Simulation summary

With ωB97M-V/SMD//B3LYP-D4 with no outer waters, we obtain for [Zr(C2H4NO2)(OH)(H2O)4]²⁺(aq) (pentagonal bipyramidal, singlet, ligand bound by 1 O on N and 1 carbonyl O, protonated at amide N; ligand, in any protonation state: acetohydroxamate) a partial charge on Zr from IAO population analysis of 1.76 e, an intrinsic atomic orbital charge on the acetohydroxamate ligand of -0.26 e, a ⟨q_IAO⟩ of the H₂O ligands of 0.21 e, an IAO charge on the hydroxide ligand of -0.35 e and an intrinsic atomic orbital (IAO) charge of the most positive hydrogen of 0.448 e.
Calculations on gaseous RhF3 (name: rhodium trifluoride) with binary-encounter-Bethe (BEB) theory on G0W0 levels//ωB97X-D3(BJ) (remark: not checked against measurements) yield a total electron-impact ionization cross section at the peak of 8.65 Å² and a position of the maximum in the electron ionisation cross-section of 108 eV.